{"compound": "Ag₄Ba₃In₄", "space_group": "C2/m, no. 12", "method": "DFT (r2SCAN)", "DOS at EF [per eV per atom]": 0.60}